## orthorhombic YCu3Ga2 [Cmmm], neutral Y-site vacancy, 36 atoms per supercell, pure elements as reference
LDA results
remark: doubtful: it includes the strain energy of another functional's geometry
formation energy E_f: 4.17 eV

## orthorhombic HfCoP [Pnma], neutral Hf on the Co site, 24 atoms per supercell, pure elements as reference
SOGGA results
remark: doubtful: it includes the strain energy of another functional's geometry
formation energy E_f: 2.81 eV